Simulation summary

According to r2SCAN, Sr2NiNbO6 (I4/m) (remark: the magnetic order is undecided) has a maximum local magnetic moment of 0.92 μB, a magnetization of 0.00 T, an abs((N_↑ − N_↓)/(N_↑ + N_↓)) at E$_{F}$ of 0.0 % and a FM stabilisation energy against the most favourable competing order of -1 meV per magnetic atom.

According to r2SCAN+U, monoclinic Ba$_{2}$Co$_{2}$O$_{5}$ (No. 9) has a maximum local magnetic moment of 2.65 μB, a magnetization of 0.00 T and a FM stabilisation energy against the most favourable competing order of -182 meV per magnetic atom.

At the r2SCAN level, orthorhombic Ag$_{2}$BiCu$_{2}$Pd$_{2}$O$_{8}$ (No. 69) shows a maximum local magnetic moment of 0.51 μB, a magnetization of 0.12 T, an abs((N_↑ − N_↓)/(N_↑ + N_↓)) at E$_{F}$ of 16 % and a FM stabilisation energy against the most favourable competing order of 17.9 meV per magnetic atom.

At the r2SCAN+U level, orthorhombic Rb$_{2}$CrO$_{3}$ (No. 64) shows a maximum local magnetic moment of 1.41 μB, a magnetization of 0.00 T and a FM stabilisation energy against the most favourable competing order of -48 meV per magnetic atom.